DFT results

We ran rVV10 on GaBNAs (Cmm2, no. 35) (remark: doubtful: the gap is so narrow that the bands may be crossed or inverted) and found that its calculated VBM–CBM gap is 0.05 eV.
When ZrSn2S4Se2 (Cm) (+0.8% uniaxial strain along [010]) is calculated with CAM-B3LYP, the calculated VBM–CBM gap is 3.87 eV.